Calculated properties

Within r2SCAN on HSE06 geometries, a magnesium–vacancy defect pair (Mg_Al–V_Al) in AlN (charge 0, spin 1, about Cs symmetry, nucleus: N with 3 Al at 1.89 to 1.90 Å, with the most spin) (remark: the ground state is unsure; may be spin-contaminated; in a test radical the isotropic part was over 25% off the all-electron value) is found to have an isotropic ¹⁴N hyperfine coupling a of 24.7 MHz and an axial ¹⁴N hyperfine coupling b (A∥ = a + 2b) of 18.7 MHz. An aluminum–boron defect pair (Al_B–B_N) in h-BN (at the measured lattice, charge +1, spin 1/2, about Cs symmetry, nucleus: N with 3 B at 1.51 Å and 1 Al at 1.99 Å, 3.87 Å from the atom with the most spin) was studied in HSE06 hybrid DFT, where its isotropic ¹⁴N hyperfine coupling a equals 3.01 MHz, its axial ¹⁴N hyperfine coupling b (A∥ = a + 2b) equals 0.69 MHz, its quadrupole coupling eQVzz/h of ¹⁴N equals 0.35 MHz, its field-gradient asymmetry η equals 0.03, its net spin on the atom (in its Voronoi cell) equals 0.011 electrons and its net s spin on the atom (in its PAW sphere) equals 0.001 electrons. An iron–tin defect pair (Fe_Ga–Sn_Ga) in GaN (charge +1, spin 5/2, about Cs symmetry, nucleus: N with 3 Ga at 1.95 Å and 1 Fe at 1.96 Å, 1.96 Å from the atom with the most spin, mean of 2 alike) was studied in HSE06 hybrid DFT, where its isotropic ¹⁴N hyperfine coupling a equals 4.73 MHz, its axial ¹⁴N hyperfine coupling b (A∥ = a + 2b) equals 0.98 MHz, its quadrupole coupling eQVzz/h of ¹⁴N equals -0.76 MHz, its field-gradient asymmetry η equals 0.15, its net spin on the atom (in its Voronoi cell) equals 0.168 electrons and its net s spin on the atom (in its PAW sphere) equals 0.009 electrons.